Calculations on a (0001) film of Cr2Mn (about 12 Å thick ({111} on the underlying cubic axes), with W for the outermost Cr) with r²SCAN (remark: doubtful) yield a net magnetic moment μ of 0.30 μB/atom.